Within r2SCAN, orthorhombic W2TiMoTe8 in Pmm2 is found to have a mean density of states in a window of roughly ±0.4 eV centred on EF of 0.415 states/eV per atom. Within SOGGA11, a substitutional Cu impurity at the Co site in monoclinic CoAlSi in P21/m (1 in 12) is found to have a mean density of states in a window of roughly ±0.4 eV centred on EF of 0.461 states/eV per atom.